{"compound": "adsorbed H2O on bare Ta(110)", "system": "associative (non-dissociative) adsorption at 0.81 nm⁻²", "method": "r²SCAN+rVV10", "remark": "at best metastable, as a reacted form is lower in r2SCAN+rVV10", "substrate deformation energy E_def,sub [eV]": 0.09, "E_def(adsorbate) [eV]": 0.05, "interaction energy of adsorbate and substrate frozen in their adsorbed geometries [eV]": -1.02, "change in nonlocal dispersion energy on adsorption [eV]": -0.16, "zero-point energy change upon adsorption (ΔZPE) [eV]": 0.07, "highest harmonic vibrational frequency of the adsorbate [1/cm]": 3660}